First-principles data

RPBE at r2SCAN's lattice gives a defect pair of hydrogen in an interstitial position and platinum on a lattice site in c-silicon (charge -1, C1 but nearly Cs symmetry, local vibrational mode: the 2nd highest of 3, a bend or wag of H across its bond to Pt) (remark: the ground state's spin is unsure) a harmonic wavenumber (64-site cell, one k-point) of 601 cm-1.
DFT (PBEsol) gives the band of the Mo-Cl stretch of Cl bonded to Mo (mixed with the skeletal bend at Mo bonded to three Cl and two O; one mode per cell) at the reacting site after the step O-H* + O-MoCl4* → (O)2MoCl3* + HCl (earlier: MoCl5 binds at O-H and loses Cl as HCl) on amorphous SiO2 with 4.1 OH/nm² (simulation cell of 1.5 nm²) (remark: such values missed their lab check in r2SCAN+rVV10; one small patch, and a learned potential made the glass; the product may have lower forms; less sure, as it couples to atoms that were held) a harmonic wavenumber of 393 cm-1.